DFT results

Mg2V2O7 (space group P-1), F on O's site, site 2i at 0.13 0.46 0.79, in the growth that favours it most | r²SCAN with HSE06 band edges | formation energy (EF = Eg/2): -0.28 eV
Ir3Ba2O10 (space group C2/m, monoclinic), (20-1)-oriented surface, top layer Ba2O4, then O and, on the other side, top layer O, then Ir | DFT (r2SCAN) | avg. surface energy γs: 1.14 J/m² | average of the principal surface stresses (mean of both faces, tension positive): -1.0 N/m
CsNS2O4F2 (cesium bis(fluorosulfonyl)amide) (space group P21/c, monoclinic), (010)-oriented surface, top layer O, then O and SO2, from the bulk band edges | hybrid DFT (HSE06) | valence band maximum below the vacuum level: 8.91 eV
WLu2O6 (space group P212121, orthorhombic), excess electron self-trapped as a small polaron | DFT (r2SCAN) | self-trapping energy: 0.68 eV | trap level below the conduction band edge: 1.57 eV | lattice deformation energy: 0.89 eV | barrier height for site-to-site hopping: 0.19 eV
Ta2K3S11 (space group C2/c, monoclinic), (100)-oriented surface, top layer K, then S and S | r²SCAN+rVV10 | Δz of surface K (positive away from the slab center): -0.16 Å
SiO2 (silicon dioxide) (space group I-42d, tetragonal), nitrogen replacing oxygen, in the growth environment that most promotes this defect | r²SCAN with HSE06 band edges | formation energy E_f of the defect with charge +1 for a Fermi level at the top of the valence band: 1.29 eV | formation energy E_f of the defect with charge 0 for a Fermi level at the top of the valence band: 2.58 eV | formation energy E_f of the defect with charge -1 for a Fermi level at the top of the valence band: 6.58 eV
KClO3 (space group Pnma), (100) surface, ending in 2 O over K, from the bulk band edges | hybrid DFT (HSE06) | valence band maximum below the vacuum level: 7.61 eV
calcium magnesium metasilicate diopside, magnesium vacancy | r²SCAN with HSE06 band edges (remark: further charges may be stable) | ZPL of the conduction-band-to-defect transition (initial charge state -1): 4.52 eV | Franck–Condon shift for electron capture at charge -1: 1.36 eV | average phonon energy ⟨ħω⟩ for electron trapping at a defect of charge -1: 85 meV | lower-bound Huang-Rhys factor for capture of an electron by the defect with charge -1: 16.0 | classical barrier for electron capture by multiphonon emission at a center of charge -1: 1.83 eV | emission maximum assuming radiative electron capture by a center of charge -1: 3.16 eV
WSrON2 (space group P1, triclinic), oxygen on the nitrogen site, 1a site at x = 0.51, y = 1.01, z = 0.51, in equilibrium with the competing phases the host would decompose into | r²SCAN with HSE06 band edges | formation energy E_f of the defect with charge +1 for a Fermi level at the top of the valence band: -1.03 eV | formation energy E_f of the defect with charge 0 for a Fermi level at the top of the valence band: 0.37 eV
VTaO5 (space group Pnma, orthorhombic), (100)-oriented surface, top layer O, then V | DFT (r2SCAN) | calculated surface band gap: 2.33 eV
CsCl-type SmCd (space group Pm-3m), (110) surface, ending in SmCd over SmCd | DFT (r2SCAN) | isotropic part of the surface stress tensor (positive for tension): 1.0 N/m
ferroelectric orthorhombic hafnium dioxide, complex formed by scandium replacing hafnium and strontium replacing hafnium | hybrid DFT (HSE06) (remark: the host may rearrange around Sc_Hf–Sr_Hf(+2); the host may rearrange around Sc_Hf(+1); the host may rearrange around Sr_Hf(+2)) | pair binding energy for Fermi level at the host's own trapped hole's level (isolated defects minus complex): 0.31 eV
Mg3As2 (magnesium arsenide) (space group Ia-3, cubic), scandium replacing magnesium, in the growth environment that most promotes this defect | r²SCAN with HSE06 band edges (remark: further charges may be stable) | formation energy E_f of the defect with charge +1 for a Fermi level at the top of the valence band: -0.75 eV | formation energy E_f of the defect with charge 0 for a Fermi level at the top of the valence band: 1.11 eV | formation energy E_f of the defect with charge -1 for a Fermi level at the top of the valence band: 3.73 eV
V2Sr3H2O5 (space group Immm, orthorhombic), (101)-oriented surface, top layer half a layer of Sr, then H, Sr and O | DFT (r2SCAN) | Δz of surface Sr (positive away from the slab center): -0.32 Å
wurtz-stannite HgCu2SiSe4, mercury on the copper site | hybrid DFT (HSE06) | (+1/0) thermodynamic transition level above the valence band edge: 1.05 eV | donor ionization energy (+1/0): 0.00 eV
c-zirconium(IV) nitride (space group I-43d, cubic), (100)-oriented surface, top layer half a layer of Zr, then 2 N | DFT (r2SCAN) | calculated surface band gap: 1.01 eV